| Formula | Space group | Theory | Result |
|---|---|---|---|
| MgNbNi6 | P4/mmm | DFT (r2SCAN) | magnetic moment at the Nb site -0.05 μ_B |
| WCr4F12 | #139 | r²SCAN+U | magnetic moment at the Cr site 3.09 μ_B; magnetic moment at the W site 1.13 μ_B |
| EuRbAsS3 | #14 | r²SCAN+rVV10 | magnetic moment at the Eu site 6.82 μ_B |
| Y3Ru4Al12 | P63/mmc | DFT (r2SCAN) | magnetic moment at the Y site 0.06 μ_B |
| juangodoyite Na2CuC2O6 | - | DFT (r2SCAN) | magnetic moment at the Cu site 0.66 μ_B |
| Pd3Ni4V | #139 | DFT (r2SCAN) | magnetic moment at the V site -0.67 μ_B; magnetic moment at the Ni site 0.24 μ_B |
| Zn4Ag3Mn | #123 | DFT (r2SCAN) | magnetic moment at the Mn site 3.83 μ_B |
| Fe5Zr2B4 | #69 | DFT (r2SCAN) | magnetic moment at the Zr site -0.15 μ_B |
| Au3Pd8Fe | #2 | DFT (r2SCAN) | magnetic moment at the Fe site 3.63 μ_B |
| Zn2MgY3 | #123 | DFT (r2SCAN) | magnetic moment at the Mg site 0.03 μ_B |
| Eu2BiNbO6 | C2/m | DFT (r2SCAN) | magnetic moment at the Eu site 6.65 μ_B; magnetic moment at the Nb site 0.09 μ_B |
| Rb2Nb6VCl18 | R-3 | r²SCAN+U | magnetic moment at the V site 2.55 μ_B |
| MgCeNaCl6 | #163 | r²SCAN+U | magnetic moment at the Ce site 0.99 μ_B |
| Al2Os2GdB | #123 | DFT (r2SCAN) | magnetic moment at the Gd site 7.04 μ_B |
| Pt3CoFe | #11 | DFT (r2SCAN) | magnetic moment at the Fe site 3.39 μ_B; magnetic moment at the Co site 2.16 μ_B |
| LiHgPu2O8 | Cmmm | r²SCAN+U | magnetic moment at the Pu site 1.51 μ_B |
| Zn2Mn | #139 | DFT (r2SCAN) | magnetic moment at the Mn site 3.84 μ_B; magnetic moment at the Zn site -0.05 μ_B |
| Na2CoSi4O10 | P-1 | r²SCAN+U | magnetic moment at the Co site 2.59 μ_B |
| MoMnIr6 | P4/mmm | DFT (r2SCAN) | magnetic moment at the Mo site 0.18 μ_B; magnetic moment at the Mn site 3.70 μ_B |
| FeMnRb2H6 | #164 | DFT (r2SCAN) | magnetic moment at the Mn site 3.65 μ_B; magnetic moment at the Fe site 0.43 μ_B |
| Al2MnCoBa2F14 | #15 | r²SCAN+U | magnetic moment at the Co site -2.64 μ_B; magnetic moment at the Mn site 4.24 μ_B |
| NiFe5 | #65 | DFT (r2SCAN) | magnetic moment at the Ni site 1.03 μ_B |
| Al2Y5Sb | #140 | DFT (r2SCAN) | magnetic moment at the Sb site -0.04 μ_B |
| RhPd3Pt4 | I4/mmm | DFT (r2SCAN) | magnetic moment at the Rh site 0.86 μ_B; magnetic moment at the Pt site 0.30 μ_B |
| SrFeSn3 | I4mm | DFT (r2SCAN) | magnetic moment at the Sr site -0.05 μ_B; magnetic moment at the Fe site 2.40 μ_B |
| Np2NaCsCl8 | #12 | r²SCAN+rVV10 | magnetic moment at the Np site 3.67 μ_B |
| KIrCl6 | F-43m | r²SCAN+rVV10 | magnetic moment at the Ir site 0.91 μ_B; magnetic moment at the Cl site 0.11 μ_B |
| Cu2CaKCl6 | #2 | r²SCAN+rVV10 | magnetic moment at the Cu site 0.35 μ_B |
| Ag6CuF12 | R-3 | DFT (r2SCAN) | magnetic moment at the Ag site 0.28 μ_B; magnetic moment at the Cu site -1.07 μ_B |
| CrMn2FeN | P4/mmm | DFT (r2SCAN) | magnetic moment at the Cr site -2.35 μ_B; magnetic moment at the Mn site 2.99 μ_B; magnetic moment at the Fe site 2.90 μ_B |
| FeMnTi2 | #123 | DFT (r2SCAN) | magnetic moment at the Ti site -0.87 μ_B; magnetic moment at the Mn site 2.57 μ_B; magnetic moment at the Fe site 1.62 μ_B |
| IrCuTeO6 | #163 | DFT (r2SCAN) | magnetic moment at the Cu site 0.63 μ_B; magnetic moment at the Ir site 0.52 μ_B; magnetic moment at the O site 0.10 μ_B |